PBEsol run on Fe-Pt-Ni compound Fe3Pt4Ni2 (space group No. 12), (100) surface plane, 7.8-Å-thick slab (remark: doubtful) finished: electron spin polarization in an energy window around EF = -47.14 %
HSE06 run on hexagonal HfB2, Mn_Hf defect, 1/8 substitution (remark: doubtful) finished: electron spin polarization in an energy window around EF = 34.93 %
HSE06 run on tantalum tin platinum sulfide (TaSnPtS6) (space group No. 1), vanadium on the tantalum site, 1/4 substitution finished: electron spin polarization in an energy window around EF = -33.13 %, total spin magnetic moment of the cell = 2 μB, largest local magnetic moment (spin contribution) = 2.247 μB
r²SCAN run on cobalt thallium selenide (Co2TlSe2) (space group No. 139), (101) surface plane, 3.6-Å-thick slab (remark: doubtful) finished: electron spin polarization in an energy window around EF = 9.21 %, largest local magnetic moment (spin contribution) = 2.115 μB